GGA-PBEsol gives Cu2CrAlO4 (C2/m) a formation energy from the elements of -1.77 eV atom⁻¹.
DFT-LDA gives tetragonal Cu2NiPt (P4/mmm, No. 123) (using the Cu2NiCo cell parameters) a computed band-gap energy of 0.00 eV.
HSE06+D3 gives HP1-SiS2 (2 GPa) a computed band-gap energy of 3.90 eV.
PET-OMAD-S (machine-learned potential) predicts that monoclinic IrAgCu3 (Cm, No. 8) (remark: without LO-TO splitting) has a highest phonon wavenumber at q = 0 (without LO–TO splitting) of 243 cm-1.
PET-OMAD-S (machine-learned potential) gives trigonal Al6N5P (P31m, No. 157) (remark: without LO-TO splitting) a highest phonon wavenumber at q = 0 (without LO–TO splitting) of 719 cm-1.
GGA-PBEsol predicts that monoclinic ordered BeZnTe1.5S0.5 (Pm, No. 6) has a longitudinal wave velocity of the polycrystalline aggregate of 4.462 km s⁻¹, a polycrystalline shear wave velocity of 2.530 km s⁻¹ and a Debye temperature from elastic wave velocities of 296.7 K.
r²SCAN gives rhombohedral Pb3Si4Ge7 (R3m, No. 160) a mean atomic volume of 25.5 Å³ per atom.
DFT-LDA predicts that orthorhombic TiNb2Pt (Ama2, No. 40) has a density of electronic states g(E) within roughly 0.2 eV on either side of the Fermi level of 0.707 states/eV per atom.
GGA-PBEsol predicts that orthorhombic ordered Hf0.5Ti0.5Se2 (Pmn2_1, No. 31) (using the HfTiS4 cell parameters) has a density of electronic states g(E) within roughly 0.4 eV on either side of the Fermi level of 0.366 states/eV per atom.
r²SCAN gives monoclinic LaThN2I (P2_1/m, No. 11) (2 GPa) (remark: without LO-TO splitting) a highest phonon wavenumber at q = 0 (without LO–TO splitting) of 608 cm-1.
r²SCAN predicts that cubic Ca2AlAsO6 (Fm-3m, No. 225) (using the Sr2AlAsO6 cell parameters) has a softest optical mode frequency at q = 0 (negative if unstable) of -171.4 cm-1, a mean electronic dielectric constant ε∞ of 3.725, a directionally averaged long-wavelength refractive index of 1.930 and a birefringence (ne − no) of 0.000.
DFT-LDA gives monoclinic Rb2H2Se (C2/c, No. 15) a mean atomic volume of 23.4 Å³ per atom.